Compound	Symmetry	Theory	Result
SrAlVO5	C2/c	r2SCAN shifted to the HSE06 gap	refractive index at 34° from [001] at a wavelength of 589 nm 1.96; 589 nm refractive index along an indicatrix axis inclined at 55° to a 2.04; refractive index n_b at 589 nm 2.09
Hf3Rh2Pd	Cmmm	r²SCAN	closest Hf–Rh contact distance 2.79 angstrom; closest Hf–Pd contact distance 2.84 angstrom
Y4InCBi	Cmcm	r²SCAN	⟨V_Bader⟩(Y) 17.7 Å3; ⟨V_Bader⟩(In) 48.4 Å3; ⟨V_Bader⟩(C) 18.7 Å3; ⟨V_Bader⟩(Bi) 48.1 Å3
C14H18O2	P-1	r2SCAN+rVV10	density of states effective mass for electrons 11 m₀; effective density of states for electrons at T = 300 K 9e+20 cm⁻³; energy difference between the first and second conduction bands 0.00 eV; hole effective mass 5.1 m₀; valence band DOS mass 5.0 m₀; hole effective density of states (Nv) at 300 K 2.8e+20 cm⁻³
La2ZnSnS5	Cmc21	r2SCAN shifted to the HSE06 gap	static index of refraction (electronic only) 2.90; electronic dielectric constant 8.41; index of refraction at 589 nm 3.30; zero-frequency electronic birefringence Δn(0) 0.024; birefringence Δn at 589 nm 0.127; optical absorption edge at 1 μm⁻¹ (direct transitions only) 1.69 eV
La4PtAg3	P4/mmm	r²SCAN	G 16.0 GPa; Young's modulus (Y) 44.2 GPa; Poisson ratio 0.38; mass density 8.30 g cm⁻³; modulus of hydrostatic compression 61.5 GPa; universal anisotropy factor A_U 0.10
CoRh6Pt2	C2/m	r²SCAN	formation energy -0.02 eV per atom
LaIr2GaP	P4/nmm	r²SCAN	mean atomic volume 17.7 Å³ per atom
FrNbSe3	P63mc	r2SCAN+rVV10	principal component of the electric field gradient at the francium site 7.11 ×10²¹ V/m²; Fr-site field-gradient asymmetry parameter 0.00; principal component of the electric field gradient at the niobium site -1.94 ×10²¹ V/m²; Nb-site field-gradient asymmetry parameter 0.00; abs(C_Q) for Nb 15.0 MHz; highest NQR transition frequency for Nb 2.50 MHz
HfZrTiNi3PdAs4	Pm	r²SCAN	Fermi-level DOS projected onto As 4p orbitals (per eV per As atom) 0.060
FeIn2SbO7	Imma	HSE06	computed lowest direct bandgap 2.10 eV; computed E_g^SOC 1.96 eV
WMoRhIr	Pmmm	r²SCAN	formation energy -0.25 eV per atom
Ba2RhO5	Pnma	r²SCAN	magnetization M 0.00 μB per atom
CaNiGa3	Cmcm	r²SCAN	bulk resistivity times mean free path along the axis where the product is largest 21.0 ×10⁻¹⁶ Ω m²
KCuTeSe3	P21/m	r2SCAN+rVV10	reflectance at a wavelength of 450 nm 43 %; reflectance at a wavelength of 550 nm 45 %; reflectance at a wavelength of 633 nm 40 %; reflectance at a wavelength of 650 nm 39 %
CsKMoO4	P21/m	r²SCAN	energy separation ΔE to the next valence band 0.00 eV